Computed values

C<sub>12</sub>H<sub>7</sub>Cl<sub>3</sub> (Cc) by r²SCAN+rVV10 → m*<sub>DOS</sub> (electrons) 6.4 m0, N<sub>c</sub> at 300 K 4.1e+20 cm⁻³, energy separation between the two lowest conduction bands 0.00 eV, effective mass of a hole (m*<sub>h</sub>) 3.7 m0, hole DOS effective mass 6.8 m0, effective valence band density of states (300 K) 4.4e+20 cm⁻³
BaCaGa<sub>2</sub> (P4/mmm) by r²SCAN → calculated bandgap 0.00 eV
CoRh2TiO6 (R3) by r²SCAN+U → ⟨V<sub>Bader</sub>⟩(Co) 8.9 Å^3, ⟨V<sub>Bader</sub>⟩(Rh) 11.8 Å^3, ⟨V<sub>Bader</sub>⟩(Ti) 7.0 Å^3, ⟨V<sub>Bader</sub>⟩(O) 10.8 Å^3
BaMg2PtGa (P4/mmm) by r²SCAN → ⟨V<sub>Bader</sub>⟩(Ba) 32.0 Å^3, ⟨V<sub>Bader</sub>⟩(Mg) 10.6 Å^3, ⟨V<sub>Bader</sub>⟩(Pt) 49.1 Å^3, ⟨V<sub>Bader</sub>⟩(Ga) 25.4 Å^3
Sr<sub>4</sub>LaIn<sub>5</sub> (P4/mmm) by r²SCAN → bare intraband plasma frequency ħω_p 4.49 eV, lowest principal unscreened plasma frequency 3.84 eV, lowest plasmon energy 10.12 eV, plasmonic quality factor −ε<sub>1</sub>/ε<sub>2</sub> at 633 nm 0.60, total solar absorptance of an opaque surface 36 %, T<sub>lum</sub> (film thickness 10 nm) 33 %
TaNb<sub>2</sub>C<sub>2</sub> (Immm) by r²SCAN → shear modulus 138 GPa, Young's modulus (Y) 348 GPa, Poisson's ratio 0.26, theoretical density 9.94 g/cc, bulk modulus of elasticity 244 GPa, universal anisotropy index A^U 0.29
Sc2PdS (Cmcm) by r²SCAN → interband imaginary permittivity ε″ at 3 eV 9.6, interband imaginary permittivity ε″ at 5 eV 6.5
NaLiMnSe<sub>2</sub> (P3m1) by r²SCAN → m*<sub>DOS</sub> (electrons) 4.5 m0, N<sub>c</sub> at 300 K 2.4e+20 cm⁻³, energy difference from the first conduction band to the next with the same spin 0.11 eV, effective mass of a hole (m*<sub>h</sub>) 3.0 m0, hole DOS effective mass 3.0 m0, effective valence band density of states (300 K) 1.3e+20 cm⁻³
Sr2Pd6GeBi (C2/m) by r²SCAN → interband imaginary permittivity ε″ at 3 eV 9.9, interband imaginary permittivity ε″ at 5 eV 4.4
Rb<sub>2</sub>TcF<sub>6</sub> (P-3m1) by r²SCAN shifted to the HSE06 gap → long-wavelength index of refraction 1.54, ε<sub>∞</sub> 2.38, optical constant n at 589 nm 1.56, long-wavelength birefringence 0.023, optical birefringence at 589 nm 0.024, ν<sub>d</sub> 63
MnAu (P4/mmm) by r²SCAN → bare intraband plasma frequency ħω_p 5.89 eV, lowest principal unscreened plasma frequency 5.77 eV, plasmonic quality factor −ε<sub>1</sub>/ε<sub>2</sub> at 633 nm 0.10, total solar absorptance of an opaque surface 39 %, T<sub>lum</sub> (film thickness 10 nm) 35 %, hyperbolic bandwidth 0.00 eV
SrScSb (P4/nmm) by r²SCAN+rVV10 → density of states at the Fermi level 0.62 per eV per atom
AgPt2S3 (P-3m1) by r²SCAN → average electron effective mass 0.28 m0
CeYS<sub>3</sub> (Pnma) by r²SCAN shifted to the HSE06 gap → long-wavelength index of refraction 2.56, ε<sub>∞</sub> 6.55, optical constant n at 589 nm 2.57, long-wavelength birefringence 0.138, optical birefringence at 589 nm 0.132, photon energy at which the direct absorption coefficient reaches 1 μm⁻¹ 1.59 eV
NaCa<sub>2</sub>PuO<sub>6</sub> (P2<sub>1</sub>/c) by r²SCAN+U → per-atom electron population of the occupied Pu(6d) states 1.7, Pu 6d-band center vs. VBM (occupied states) -3.22 eV, per-atom electron population of the occupied Pu(5f) states 4.7, Pu 5f-band center vs. VBM (occupied states) -1.78 eV, per-atom electron population of the occupied O(2p) states 4.8, O 2p-band center vs. VBM (occupied states) -1.87 eV
Al<sub>2</sub>GeTe<sub>4</sub> (I-4) by r²SCAN+rVV10 → m* of holes parallel to the (001) plane 0.36 m0, hole eff. mass (c direction) 2.3 m0
Sr<sub>2</sub>AgIn<sub>6</sub> (P-3m1) by r²SCAN → electric field gradient V<sub>zz</sub> at Sr 1.71 ×10²¹ V/m², (V<sub>xx</sub> − V<sub>yy</sub>)/V<sub>zz</sub> at the Sr site 0.00, abs(C<sub>Q</sub>) for Sr 12.6 MHz, highest NQR transition frequency for Sr 2.10 MHz, electric field gradient V<sub>zz</sub> at Ag -1.20 ×10²¹ V/m², (V<sub>xx</sub> − V<sub>yy</sub>)/V<sub>zz</sub> at the Ag site 0.00
BaLaAg<sub>2</sub> (P2<sub>1</sub>/m) by r²SCAN → shortest Ag–Ag bond length 2.92 Å, minimum La–Ag interatomic distance 3.21 Å, minimum Ba–Ag interatomic distance 3.29 Å
SrPd4Pt2 (I4/mmm) by r²SCAN → calculated energy gap including spin-orbit interaction 0.00 eV
Fr<sub>5</sub>O<sub>6</sub>At (C2/m) by r²SCAN+rVV10 → ΔE<sub>hull</sub> 0.0 meV atom⁻¹, theoretical density 7.97 g/cc, formation energy per atom including spin-orbit coupling -1.154 eV per atom
C<sub>20</sub>H<sub>12</sub>Cl<sub>4</sub>N<sub>2</sub>O<sub>2</sub> (P-1) by r²SCAN+rVV10 shifted to the HSE06 gap → photon energy at which the direct absorption coefficient reaches 1 μm⁻¹ 4.23 eV, calculated absorption onset relative to the band gap 0.00 eV, photon energy at which the direct absorption coefficient reaches 10 μm⁻¹ 4.27 eV, absorption coefficient at 589 nm from direct transitions 0.00 per μm, ideal solar cell efficiency for a 0.5 μm thick absorber with direct absorption only 0.0 %
Ca<sub>7</sub>Al<sub>10</sub> (R-3m) by r²SCAN → ⟨V<sub>Bader</sub>⟩(Ca) 16.5 Å^3, ⟨V<sub>Bader</sub>⟩(Al) 29.9 Å^3
C<sub>6</sub>H<sub>11</sub>N<sub>15</sub>O<sub>6</sub> (P-1) by r²SCAN+rVV10 → calculated E<sub>g</sub> (direct) 1.75 eV
K8H3Cl4F (R-3m) by r²SCAN+rVV10 → electron mass m* in the basal (ab) plane 0.65 m0, electron effective mass along c 0.60 m0